Computed values

| compound | case | theory | remark | energy barrier to migrate 10 Å from the most stable site [eV] |
|---|---|---|---|---|
| single Ru impurity in porous organosilicate glass (SiCOH) with methyl groups numbering two-thirds of the Si atoms | charge +1, mean over cells | DD-PBE0 on r²SCAN geometries | not checked against measurements; the glass is a bond-switching model; a saddle is unconfirmed | 0.83 |
| isolated Cu atom dissolved in sp²-bonded a-BN | charge +1, mean over cells | PBEsol on r²SCAN geometries | not checked against measurements; the glass is a bond-switching model; the guest binds to a flaw of the glass in some cells; may be too low, as a lower state was found | 1.86 |
| Ba atom dissolved interstitially in amorphous Al2O3 | charge +2, mean over cells | PBEsol on r²SCAN geometries | not checked against measurements; a learned potential made the glass; a lower path may be missing | 5.19 |
| atomic Na incorporated interstitially in a-C:H ([H] = 36 at.%) | charge +1, mean over cells | r²SCAN+rVV10 on r²SCAN geometries | not checked against measurements; the glass is a bond-switching model | 0.85 |
| Mo_i in a-SiCN:H ([H] = 39 at.%) | charge +1, mean over cells | PBEsol on r²SCAN geometries | not checked against measurements; the glass is a bond-switching model; an electronic state is unsure; a saddle is unconfirmed; a lower path may be missing | 2.80 |
| an extra Mg atom in densified amorphous SiO2 | charge +2, mean over cells | PBEsol on r²SCAN geometries | not checked against measurements; the glass is a bond-switching model | 1.23 |
| isolated Cu atom dissolved interstitially in an amorphous Si-rich SiN:H dielectric (H atomic fraction 13%) | charge +1, mean over cells | PBEsol on r²SCAN geometries | not checked against measurements; the glass is a bond-switching model | 1.82 |
| an extra K atom in hydrogenated amorphous silicon nitride (SiN:H) with 20% H | charge +1, mean over cells | PBEsol on r²SCAN geometries | not checked against measurements; the glass is a bond-switching model; the guest binds to a flaw of the glass in some cells | 1.86 |
| excess Co atom in a SiC:H dielectric with 42% H | charge 0, mean over cells | HSE06 on r²SCAN geometries | not checked against measurements; the glass is a bond-switching model; a lower path may be missing | 2.04 |
| Na atom dissolved interstitially in amorphous AlN | charge +1, mean over cells | r²SCAN | not checked against measurements; a learned potential made the glass; a lower path may be missing | 3.19 |
| Na atom dissolved interstitially in amorphous Ga2O3 | charge +1, mean over cells | DD-PBE0 on r²SCAN geometries | not checked against measurements; a learned potential made the glass | 2.70 |
| lithium interstitial in amorphous SiOCN with 11% hydrogen | charge +1, mean over cells | DD-PBE0 on r²SCAN geometries | not checked against measurements; the glass is a bond-switching model | 0.87 |